SrCu (Pm-3m), (110) surface by r2SCAN (remark: on (110), N next to Sr, H to Cu and Sr) => r2SCAN NH₃(g) dissociative chemisorption barrier 0.07 eV, r2SCAN E_act for NH₃_ads dissociation 0.78 eV, transition-state (TS) energy for NH₃ splitting at the r2SCAN level 0.07 eV, EFS(NH₃ dissociation, adjacent fragments, r²SCAN) -1.59 eV
monoclinic Hf₃OZr (Cm), (1 0 0) surface plane by r2SCAN (remark: on the Hf3Zr side of (100), with the saddle 0.72 eV below the gas) => r2SCAN NH₃(g) dissociative chemisorption barrier 0.00 eV
orthorhombic CuHfSi (Pnma), (2 1 0) surface plane by r2SCAN (remark: on (210), with the saddle 0.31 eV below the gas) => r2SCAN NH₃(g) dissociative chemisorption barrier 0.00 eV
monoclinic OSc₃Zr (Cm), (1 0 0) surface plane by r2SCAN (remark: on the O side of (100), with the saddle 0.68 eV below the gas) => r2SCAN NH₃(g) dissociative chemisorption barrier 0.00 eV
orthorhombic CaIn₄Ni (Cmcm), (0 1 0) surface plane by r2SCAN (remark: on (010), N next to Ca, H to Ca and In) => r2SCAN NH₃(g) dissociative chemisorption barrier 0.60 eV, r2SCAN E_act for NH₃_ads dissociation 1.47 eV, transition-state (TS) energy for NH₃ splitting at the r2SCAN level 0.595 eV
L11 CuNi (R3̄m), (011̄2) surface plane by r2SCAN (remark: on (01−12), next to Ni) => r2SCAN NH₃(g) dissociative chemisorption barrier 0.16 eV, r2SCAN E_act for NH₃_ads dissociation 0.99 eV, transition-state (TS) energy for NH₃ splitting at the r2SCAN level 0.16 eV
orthorhombic CSnTa₃ (Cmcm), (0 1 0) surface plane by r2SCAN (remark: on (010), with the saddle 0.49 eV below the gas) => r2SCAN NH₃(g) dissociative chemisorption barrier 0.00 eV
Sc2SbTe (R-3m), (10-14) surface by r2SCAN (remark: on (10−14), N next to Sc, H to Sb and Sc) => r2SCAN NH₃(g) dissociative chemisorption barrier 0.57 eV, r2SCAN E_act for NH₃_ads dissociation 1.65 eV, transition-state (TS) energy for NH₃ splitting at the r2SCAN level 0.574 eV
tetragonal CFeTh (P4₂/mmc), (1 0 1) surface plane by r2SCAN (remark: on (101), with the saddle 0.44 eV below the gas) => r2SCAN NH₃(g) dissociative chemisorption barrier 0.00 eV
hexagonal CoSnU (P6̄2m), (112̄1) surface plane by r2SCAN (remark: on the UCo side of (11−21), with the saddle 0.18 eV below the gas) => r2SCAN NH₃(g) dissociative chemisorption barrier 0.00 eV
tetragonal Al₃FeMn₂ (P4/mmm), (1 1 3) surface plane by r2SCAN (remark: on (113), N next to Mn, H to Al and Fe) => r2SCAN NH₃(g) dissociative chemisorption barrier 0.21 eV, r2SCAN E_act for NH₃_ads dissociation 1.30 eV, transition-state (TS) energy for NH₃ splitting at the r2SCAN level 0.207 eV
tetragonal BCoPr (P4/nmm), (1 0 0) surface plane by r2SCAN (remark: on (100), with the saddle 0.46 eV below the gas) => r2SCAN NH₃(g) dissociative chemisorption barrier 0.00 eV
orthorhombic Ge₄SeTh₅ (Immm), (0 1 0) surface plane by r2SCAN (remark: on (010), with the saddle 0.05 eV below the gas) => r2SCAN NH₃(g) dissociative chemisorption barrier 0.00 eV
orthorhombic C₂CoTm (Amm2), (1 0 0) surface plane by r2SCAN (remark: on (100), with the saddle 0.56 eV below the gas) => r2SCAN NH₃(g) dissociative chemisorption barrier 0.00 eV
cubic Co₇Ge₆Hf₄ (Im3̄m), (1 1 0) surface plane by r2SCAN (remark: on the Hf2CoGe2 side of (110), with the saddle 0.57 eV below the gas) => r2SCAN NH₃(g) dissociative chemisorption barrier 0.00 eV
orthorhombic Au₃BaIn₃ (Pmmn), (0 0 1) surface plane by r2SCAN (remark: on the Ba side of (001), N next to Ba, H to Au and Ba) => r2SCAN NH₃(g) dissociative chemisorption barrier 0.37 eV, r2SCAN E_act for NH₃_ads dissociation 1.00 eV, transition-state (TS) energy for NH₃ splitting at the r2SCAN level 0.37 eV
orthorhombic CdInZr₂ (Cmmm), (2 0 1) surface plane by r2SCAN (remark: on (201), with the saddle 0.01 eV below the gas) => r2SCAN NH₃(g) dissociative chemisorption barrier 0.00 eV
orthorhombic CrHfSi (Pnma), (2 1 0) surface plane by r2SCAN (remark: on (210), with the saddle 0.23 eV below the gas) => r2SCAN NH₃(g) dissociative chemisorption barrier 0.00 eV
monoclinic N₄Sc₅Zr (C2/m), (1 0 0) surface plane by r2SCAN (remark: on (100), with the saddle 0.13 eV below the gas) => r2SCAN NH₃(g) dissociative chemisorption barrier 0.00 eV
orthorhombic Al₂CoMg (Cmcm), (0 1 0) surface plane by r2SCAN (remark: on (010), with the saddle 0.06 eV below the gas) => r2SCAN NH₃(g) dissociative chemisorption barrier 0.00 eV
hexagonal Cu₄Ge₂Hf₃ (P6̄2m), (112̄1) surface plane by r2SCAN (remark: on the Cu side of (11−21), with the saddle 0.73 eV below the gas) => r2SCAN NH₃(g) dissociative chemisorption barrier 0.00 eV
orthorhombic AlHf₃N (Cmcm), (1 3 0) surface plane by r2SCAN (remark: on (130), with the saddle 0.52 eV below the gas) => r2SCAN NH₃(g) dissociative chemisorption barrier 0.00 eV
Er4SiTe3 (Cmmm), (201) surface by r2SCAN (remark: on (201), with the saddle 0.08 eV below the gas) => r2SCAN NH₃(g) dissociative chemisorption barrier 0.00 eV
orthorhombic AgAlZn₂ (Pmm2), (1 0 1) surface plane by r2SCAN (remark: on the ZnAl side of (101), N next to Al, H to Zn) => r2SCAN NH₃(g) dissociative chemisorption barrier 0.64 eV, r2SCAN E_act for NH₃_ads dissociation 1.46 eV, transition-state (TS) energy for NH₃ splitting at the r2SCAN level 0.642 eV
orthorhombic B₄FeGd (Pbam), (2 1 1) surface plane by r2SCAN (remark: on (211), with the saddle 0.22 eV below the gas) => r2SCAN NH₃(g) dissociative chemisorption barrier 0.00 eV
hexagonal InSc₂Se (P6₃/mmc), (101̄0) surface plane by r2SCAN (remark: on (10−10), with the saddle 0.08 eV below the gas) => r2SCAN NH₃(g) dissociative chemisorption barrier 0.00 eV
orthorhombic CoSiTi (Pnma), (1 0 1) surface plane by r2SCAN (remark: on (101), with the saddle 0.69 eV below the gas) => r2SCAN NH₃(g) dissociative chemisorption barrier 0.00 eV
cubic AsCe₃S₃ (P2₁3), (1 0 0) surface plane by r2SCAN (remark: on (100), with the saddle 0.41 eV below the gas) => r2SCAN NH₃(g) dissociative chemisorption barrier 0.00 eV
cubic InOY₃ (Pm3̄m), (1 0 0) surface plane by r2SCAN (remark: on the Y2O side of (100), with the saddle 0.33 eV below the gas) => r2SCAN NH₃(g) dissociative chemisorption barrier 0.00 eV
FeB-type CuLa, (1 0 1) surface plane by r2SCAN (remark: on (101), with the saddle 0.09 eV below the gas) => r2SCAN NH₃(g) dissociative chemisorption barrier 0.00 eV
HfNi6Si4 (R-3m), (0001) surface by r2SCAN (remark: on (0001), N next to Si, H to Ni) => r2SCAN NH₃(g) dissociative chemisorption barrier 0.19 eV, r2SCAN E_act for NH₃_ads dissociation 0.62 eV, transition-state (TS) energy for NH₃ splitting at the r2SCAN level 0.185 eV, EFS(NH₃ dissociation, adjacent fragments, r²SCAN) -1.27 eV
Mn2Al5 (P63/mmc), (0001) surface by r2SCAN (remark: on the first side of (0001), with the saddle 0.20 eV below the gas) => r2SCAN NH₃(g) dissociative chemisorption barrier 0.00 eV